Calculated properties

crystal; space group; system; functional; remark; result
Rb₂BrI (110); P4/mmm, no. 123; 17.7 Å film; PBE+D4; -; electron affinity 1.63 eV
cubic Laves phase YAl₂; -; -; r²SCAN+D3(BJ)-ATM; doubtful: the average over energy may be far from the value at the Fermi level itself, and can even change the other way; density of states within about 0.4 eV of the Fermi level 0.451 states/eV per atom
tetragonal ZrOS; -; neutral Li interstitial (Liᵢ), 24-atom cell; PBE; -; "calculated widest gap near the Fermi level 1.050 eV; calculated gap between filled and empty levels 0.000 eV"
Hf₂VCN₂ (010); Imm2, no. 44; 6.6 Å film; r²SCAN+rVV10; -; net magnetic moment 0.11 μB per atom
Ca₄GeN₄; P2₁/c, no. 14; Al substitutional on Ge (Al_{Ge}), 1 in 4; r2SCAN; -; "calculated widest gap near the Fermi level 1.659 eV; calculated gap between filled and empty levels 0.025 eV"
CrAu₄ (110); I4/m, no. 87; 4.6 Å film; PBE; -; net magnetic moment 0.81 μB per atom
HfZrTi₂O₈; Imm2, no. 44; -; SCAN; -; calculated smallest direct gap 2.845 eV
rock-salt RbH (110); Fm3̄m, no. 225; 12.6 Å film; PBEsol; -; ionization potential 3.16 eV